We ran r²SCAN on the Ta_Ga defect in CuAu-type In0.5Ga0.5As (ordered phase of the alloy, minimum-energy defect configuration at each q) (remark: not checked against measurements) and found that its relaxation volume (charge +1, Fermi level at the valence band top) is 8.3 Å³, its relaxation volume (charge +1, Fermi level at the conduction band bottom) is 23.6 Å³, its slope of the formation energy with tensile biaxial strain in the (001) plane (charge +1, Fermi level at the valence band top) is -91 meV/% and its slope of the formation energy with tensile strain under uniaxial stress along [100] of the tetragonal cell (charge +1, Fermi level at the valence band top) is -45 meV/%.

When an O atom (bonded to 1 In and 3 Zn; 3.10 Å from the defect) at interstitial H (charge -1; as H on metal; nearest metals In at 1.8 Å, Zn at 1.8 Å, Zn at 2.8 Å, Zn at 2.9 Å and Zn at 3.0 Å) in non-crystalline In-Zn oxide of metal composition In:Zn = 1:5 is calculated with HSE06 on r2SCAN geometries (remark: such values missed their lab check; a learned potential made the glass; usually not the lowest form at this charge), the quadrupole coupling C_Q of ¹⁷O is -2.25 MHz.

We ran PBE0-D3(BJ)/SMD//B3LYP-D4 on the aqueous reaction with reactants H2O and Si(OH)3(PH2) and products Si(OH)4 and PH3 (non-ionized species at 1 mol·L⁻¹ in pure water, solvent not modeled explicitly) (remark: checked against only a few measurements) and found that its Gibbs energy of reaction at 25 °C is -83.3 kJ/mol.

When InGaZnO4 in the R3m structure with 11.1% Ta occupancy of the Zn positions (dopant density 1.4×10²¹ cm⁻³) (crystal with separate Ga and Zn layers, neutral dopants in a periodic supercell, undoped r2SCAN lattice parameters, C_s site symmetry, without SOC) is calculated with TASK on r2SCAN geometries (remark: the same calculation in HSE06 missed its lab check; another form is close in energy, and other methods may prefer it), the optical effective mass along c (undoped host with as many electrons in rigid bands) is 1.08 m_e and the optical effective mass perpendicular to c (undoped host with as many electrons in rigid bands) is 0.531 m_e.

When the aqueous cleavage of the Si-H bond of SiH(GeH3)2-H (a cluster model of SiGe) by acid hydrolysis with H3O⁺ (3 further explicit waters, etchant at 1 mol/L, direct path with no adduct) is calculated with ωB97M-V/SMD//B3LYP-D4 (remark: this method missed its lab check; probably too high, as the hydronium must stay beside the bond), the Gibbs energy barrier at 25 °C (largest rise from the reactants or any minimum reached first) is 135.9 kJ/mol, the log10 of the Eyring rate per bond in s⁻¹ (25 °C, 1 mol/L of etchant) is -11.0 and the log10 of the second-order Eyring rate constant per bond in L mol⁻¹ s⁻¹ (25 °C, dilute limit) is -11.0.

We ran r²SCAN on the Mg_Hf–N_O complex in ordered Hf0.5Zr0.5O2 (Pc) (polar orthorhombic phase, Hf and Zr in alternate (001) planes, charge -1, at a 3-fold site of O, C1 symmetry, local vibrational mode: the only one, mainly a stretch of O-N) (remark: may lie within the host's longitudinal optical band) and found that its share of the mode's kinetic energy (on the defect's N) is 0.61 and its share of the mode's kinetic energy (on an O 1.52 Å from the defect's N) is 0.34.

When an ordered monolayer of the thiol C18H38S (R-SH → RS* + ½ H2, R = octadecyl) on clean Al(111) single-crystal surface (grafting density 4.84 molecules/nm², 1 per simulation cell) is calculated with rev-vdW-DF2 (remark: this kind of calculation missed its lab check), the monolayer thickness (from the uncoated surface's top atom to the molecules', not counting H) is 21.2 Å.

We ran HSE06 at r2SCAN's lattice on the B_Si–La_Hf complex in zircon-type hafnium silicate (charge -1, Cs symmetry, local vibrational mode: the highest of 2, in a phonon gap) (remark: its lab check passed, but had no case like this) and found that its harmonic wavenumber is 760 cm-1.